Task: estimate the DFT-PBEsol result for HfTaN2 [Pbcm, orthorhombic].
Answer: formation energy -1.5 eV/atom

Task: estimate the r²SCAN+rVV10 result for C6H4N2S4 [P21/c].
Answer: bulk modulus 13 GPa

Task: estimate the r²SCAN+rVV10 result for Sr4SiAs4 [P-43n].
Answer: shear modulus 31 GPa and Young's modulus 77 GPa

Experimentally, LaIn3 (AuCu3 type, Pm-3m) has a formation enthalpy of -209 kJ/mol, or -0.542 eV/atom (298 K, calorimetry).
Q: What does DFT-r2SCAN give for LaIn3 [Pm-3m, cubic] (without spin polarization)?
A: The formation energy is -0.6 eV/atom.